crystal; symmetry; functional; V/N [Å3/atom]
In2GeSiO7; Cm; DFT-r2SCAN; 13